{"formula": "NaMoO2(AsO4)", "sg": "No. 33", "xc": "r²SCAN", "depth of the self-trapped hole's level [eV]": 2.17, "hole self-trapping energy [eV]": 0.862}
{"formula": "MgZnO2", "sg": "No. 156", "xc": "r²SCAN", "depth of the self-trapped hole's level [eV]": 0.68, "hole self-trapping energy [eV]": 0.19}